Calculated properties

Within r2SCAN, Ca3W2N6 (I4/mmm) (-1.2% biaxial strain in the (001) plane) is found to have an out-of-plane strain ε_⊥ for the (001) orientation of 0.936 %.